D022-TiGa3 (space group I4/mmm), -2% uniaxial strain along [110]
functional: DFT (PBE)
DOS near E$_F$ (about ±0.2 eV): 0.353 states/eV per atom
Fermi velocity averaged over the Fermi surface: 5.670 10⁵ m/s
strain-induced change in total energy: 5.326 meV atom⁻¹
σ (uniaxial, tension positive): -5.168 GPa

Ge$_3$Si$_3$N$_8$ (space group Imm2), (001)-plane biaxial strain: -1.5%
functional: DFT (PBEsol)
remark: doubtful
strain-induced change in total energy: 7.100 meV atom⁻¹

Sm$_2$Ru$_{15}$Co$_2$ (space group R-3m)
functional: DFT (PBE)
lattice parameter a: 8.959 Å
length of lattice vector c: 12.87 Å

TiN, (001)-plane biaxial strain: -1%
functional: MEAM (force field)
remark: without LO-TO splitting
highest optical phonon frequency at Γ: 500 cm^-1

GaAlNAs (space group R3m), (0001)-plane biaxial strain: +1.5%
functional: DFT (PBEsol)
volume per atom: 16.9 A^3/atom

Ga$_6$AsN$_5$ (space group P31m)
functional: HSE06@PBE
calculated E$_g$^dir: 1.793 eV

BaSrNb$_2$O$_6$ (space group P4/mmm)
functional: DFT (PBEsol)
enthalpy of formation: -2.98 eV per atom

Sn3Si4Ge7 (space group R3m), R3m order with 29% unlike pairs
functional: GFN1-xTB (tight binding)
elastic stiffness coefficient c$_{44}$: 25.13 GPa
Poisson's ratio (Voigt–Reuss–Hill average): 0.313
Vickers hardness H$_V$ from an empirical formula: 4.290 GPa
longitudinal wave velocity of the polycrystalline aggregate: 4.755 km/s
polycrystalline transverse sound velocity: 2.481 km/s
Debye temperature from elastic constants: 282.2 K

TiTaO4 (space group Cmmm)
functional: AM05
total magnetic moment per atom: 0.12 μB per atom

GaS (space group R3m), +1.2% uniaxial deformation along [0001]
functional: PBEsol+D3(BJ)
m$_h$* (harmonic average over directions): 0.364 m_0
strain-induced change in total energy: 0.489 meV atom⁻¹
σ (uniaxial, tension positive): 0.546 GPa

AuBr (space group I4$_1$/amd), under an applied pressure of 4 GPa
functional: PBE+D3
electron band mass: 0.15 m_0

VSnS$_4$ (space group Cmmm)
functional: DFT (PBEsol)
enthalpy of formation: -0.47 eV per atom